Computed values

La4Mg (#139) by r2SCAN => R(450 nm) 66 %, R(550 nm) 63 %, R(633 nm) 63 %, R(650 nm) 63 %
Ca8Pd3Au2 (#65) by r2SCAN => R(450 nm) 62 %, R(550 nm) 68 %, R(633 nm) 70 %, R(650 nm) 70 %
La2IrPt4Ga3 (#115) by r2SCAN => R(450 nm) 46 %, R(550 nm) 54 %, R(633 nm) 60 %, R(650 nm) 61 %
ThPt2B2C (#139) by r2SCAN => R(450 nm) 38 %, R(550 nm) 39 %, R(633 nm) 43 %, R(650 nm) 43 %
MgAl3Ge3 (#148) by r2SCAN => R(450 nm) 52 %, R(550 nm) 43 %, R(633 nm) 36 %, R(650 nm) 35 %
Fe3Rh2 (#139) by r2SCAN => R(450 nm) 58 %, R(550 nm) 56 %, R(633 nm) 56 %, R(650 nm) 56 %
Y2AuAl2 (P4/mbm) by r2SCAN => R(450 nm) 49 %, R(550 nm) 47 %, R(633 nm) 53 %, R(650 nm) 54 %
La3SnSb (#65) by r2SCAN+rVV10 => R(450 nm) 42 %, R(550 nm) 45 %, R(633 nm) 45 %, R(650 nm) 46 %
MgAu4Ga (Cmmm) by r2SCAN => R(450 nm) 68 %, R(550 nm) 65 %, R(633 nm) 73 %, R(650 nm) 74 %
Sr2RhPdIn4 (Amm2) by r2SCAN => R(450 nm) 47 %, R(550 nm) 47 %, R(633 nm) 52 %, R(650 nm) 54 %
Th3Ni3Sn4 (I-43d) by r2SCAN => R(450 nm) 50 %, R(550 nm) 53 %, R(633 nm) 48 %, R(650 nm) 48 %
Zr3NiCuAuAl3 (P-6) by r2SCAN => R(450 nm) 51 %, R(550 nm) 52 %, R(633 nm) 55 %, R(650 nm) 56 %
La3Ni2Zn9 (#71) by r2SCAN => R(450 nm) 59 %, R(550 nm) 59 %, R(633 nm) 60 %, R(650 nm) 59 %
Y2ScAu (#44) by r2SCAN => R(450 nm) 50 %, R(550 nm) 51 %, R(633 nm) 48 %, R(650 nm) 51 %
In2MoTeO8 (#65) by r2SCAN => R(450 nm) 14 %, R(550 nm) 21 %, R(633 nm) 31 %, R(650 nm) 32 %
ZrSn2 (#180) by r2SCAN => R(450 nm) 53 %, R(550 nm) 55 %, R(633 nm) 56 %, R(650 nm) 57 %
Sc6SeS5 (#12) by r2SCAN => R(450 nm) 24 %, R(550 nm) 62 %, R(633 nm) 72 %, R(650 nm) 73 %
Sc2GaAl3 (#25) by r2SCAN => R(450 nm) 52 %, R(550 nm) 49 %, R(633 nm) 54 %, R(650 nm) 55 %
NbFeB4 (#191) by r2SCAN => R(450 nm) 54 %, R(550 nm) 56 %, R(633 nm) 57 %, R(650 nm) 57 %
Ca2HfPt4Si3 (P-4m2) by r2SCAN => R(450 nm) 43 %, R(550 nm) 41 %, R(633 nm) 45 %, R(650 nm) 44 %
C14 CeOs2 (P63/mmc) by r2SCAN => R(450 nm) 60 %, R(550 nm) 62 %, R(633 nm) 62 %, R(650 nm) 62 %
Ca7Sb3N2 (#65) by r2SCAN => R(450 nm) 32 %, R(550 nm) 25 %, R(633 nm) 22 %, R(650 nm) 22 %
Cu5AlGe (P4/mmm) by r2SCAN => R(450 nm) 55 %, R(550 nm) 60 %, R(633 nm) 77 %, R(650 nm) 80 %
SrCa2Pt2 (#127) by r2SCAN => R(450 nm) 47 %, R(550 nm) 50 %, R(633 nm) 50 %, R(650 nm) 49 %